1. monoclinic Cs₂SnSe₃ (cesium tin selenide) [#12]: HSE06 high-frequency relative permittivity 3.93, RI 1.98, double refraction 0.144, electronic zero-frequency reflectivity R(0) 0.109, electronic contribution to the polarizability 27.8 Å³ per formula unit
2. BaSn3Te4 [Cmmm]: HSE06 high-frequency relative permittivity 20.1, RI 4.48, double refraction 0.162, electronic zero-frequency reflectivity R(0) 0.403, electronic contribution to the polarizability 57.4 Å³ per formula unit
3. monoclinic SrV₄O₁₀ (strontium vanadium oxide) [#8]: r2SCAN+U and HSE06 high-frequency relative permittivity 6.68, ionic dielectric constant 14.5, RI 2.59, double refraction 1.490, electronic zero-frequency reflectivity R(0) 0.196, electronic contribution to the polarizability 30.1 Å³ per formula unit
4. triclinic RhSO₄F [#2]: r2SCAN high-frequency relative permittivity 4.58, ionic dielectric constant 2.38, RI 2.14, double refraction 0.173, electronic zero-frequency reflectivity R(0) 0.132, electronic contribution to the polarizability 10.6 Å³ per formula unit
5. orthorhombic Sr₂ScAlSe₅ (strontium scandium aluminum selenide) [#36]: r2SCAN and r2SCAN+rVV10 high-frequency relative permittivity 5.92, ionic dielectric constant 7.65, RI 2.43, double refraction 0.095, electronic zero-frequency reflectivity R(0) 0.174, electronic contribution to the polarizability 34.2 Å³ per formula unit
6. BiAsSe3 [P21/m]: r2SCAN and r2SCAN+rVV10 (remark: has imaginary modes) high-frequency relative permittivity 13.3, RI 3.65, double refraction 0.986, electronic zero-frequency reflectivity R(0) 0.325, electronic contribution to the polarizability 29.6 Å³ per formula unit, frequency of the highest polar LO mode 266 cm-1
7. triclinic SrMo₃B₄O₁₂ [#1]: HSE06 high-frequency relative permittivity 4.03, RI 2.01, double refraction 0.091, electronic zero-frequency reflectivity R(0) 0.112, electronic contribution to the polarizability 26.8 Å³ per formula unit
8. rhombohedral RbYS₂ (rubidium yttrium sulfide) [#166]: r2SCAN and r2SCAN+rVV10 high-frequency relative permittivity 4.45, ionic dielectric constant 6.15, RI 2.11, double refraction 0.206, electronic zero-frequency reflectivity R(0) 0.127, electronic contribution to the polarizability 13.8 Å³ per formula unit
9. rhombohedral Ca₂SeS [#166]: HSE06 high-frequency relative permittivity 4.72, RI 2.17, double refraction 0.004, electronic zero-frequency reflectivity R(0) 0.137, electronic contribution to the polarizability 13.0 Å³ per formula unit
10. Ce2CdO2Se2 [P42/nmc]: r2SCAN+U and HSE06 high-frequency relative permittivity 5.80, ionic dielectric constant 18.3, RI 2.41, double refraction 0.081, electronic zero-frequency reflectivity R(0) 0.171, electronic contribution to the polarizability 22.4 Å³ per formula unit
11. orthorhombic PbS (lead sulfide) [#62]: r2SCAN and r2SCAN+rVV10 high-frequency relative permittivity 11.6, ionic dielectric constant 37.1, RI 3.40, double refraction 0.406, electronic zero-frequency reflectivity R(0) 0.297, electronic contribution to the polarizability 9.74 Å³ per formula unit; vs measured: PbS (Fm-3m): electronic permittivity 17.9 (298 K), refractive index 3.91
12. trigonal Sr₂Bi₂Se₅ (strontium bismuth selenide) [#164]: r2SCAN and r2SCAN+rVV10 high-frequency relative permittivity 9.04, ionic dielectric constant 21.6, RI 3.01, double refraction 0.549, electronic zero-frequency reflectivity R(0) 0.251, electronic contribution to the polarizability 46.4 Å³ per formula unit
13. CoGaAlO4 [P41]: r2SCAN+U and HSE06 high-frequency relative permittivity 3.63, ionic dielectric constant 5.59, RI 1.91, double refraction 0.008, electronic zero-frequency reflectivity R(0) 0.097, electronic contribution to the polarizability 7.65 Å³ per formula unit
14. orthorhombic Ba₅B₃O₉CN [#20]: r2SCAN high-frequency relative permittivity 3.08, ionic dielectric constant 8.63, RI 1.76, double refraction 0.027, electronic zero-frequency reflectivity R(0) 0.075, electronic contribution to the polarizability 30.3 Å³ per formula unit
15. orthorhombic BaSeO₃ [#62]: r2SCAN high-frequency relative permittivity 3.19, ionic dielectric constant 6.02, RI 1.79, double refraction 0.052, electronic zero-frequency reflectivity R(0) 0.080, electronic contribution to the polarizability 8.82 Å³ per formula unit
16. SrBAsO5 [P3121]: HSE06 high-frequency relative permittivity 2.83, RI 1.68, double refraction 0.029, electronic zero-frequency reflectivity R(0) 0.065, electronic contribution to the polarizability 9.03 Å³ per formula unit